Computed values

VCu₂Au (P4/mmm, No. 123) by r²SCAN → largest atomic moment 2.44 μB, magnetisation 0.00 T, size of the spin polarisation at Fermi level 0.00 %, lead of parallel spins over the best other order -10 meV per magnetic atom
YSi₂N₃ (Pba2, No. 32) by r²SCAN → formation energy -1.28 eV/atom